{"formula": "Na6Mn2O7", "sg": "Pc", "xc": "PBE+U", "volume [Å³/atom]": 14.5}
{"formula": "TaO2Cl", "sg": "P4/mmm", "xc": "HSE06@PBE", "calculated band gap [eV]": 2.95}